DFT results

r2SCAN, for the best-conducting or the mean polarisation run on Sm18Si4As17 [P-3m1], wavelength: 633, thickness: 10 (remark: above a zero of ε1 at 0.57 eV that is too damped to count) finished: energy of the lowest-lying plasmon mode for the most conducting or the mean polarization = 11.05 eV
r2SCAN+rVV10, for the best-conducting or the mean polarisation run on Tl13Sb5O2 [P-1], wavelength: 633, thickness: 10 (remark: above a zero of ε1 at 0.22 eV that is too damped to count) finished: energy of the lowest-lying plasmon mode for the most conducting or the mean polarization = 10.55 eV